Simulation summary

Calculations on P63/mmc Mg(0001) on I4/mmm Ba2HfS4(001) with r2SCAN+rVV10 (remark: this method failed a lab check: work of separation) yield an interface separation energy of 0.596 J/m².
Calculations on P63/mmc Ti2AlN(0001) on 6H SiC(10-10) with r2SCAN+rVV10 yield a d$_{min}$ (film–substrate) of 2.19 Å and an interface dipole of -0.320 eV.
Calculations on aluminum(111)/molybdenum phosphide (10-11) with r2SCAN+rVV10 yield an interface separation energy of 3.09 J/m², a d$_{min}$ (film–substrate) of 2.48 Å and a ΔΦ (Al relative to MoP) of -0.287 eV.
Calculations on TiAl(101) on Al2O3(100) (β-gallia structure) with r2SCAN+rVV10 with HSE06 band edges yield an electron injection barrier of 2.36 eV.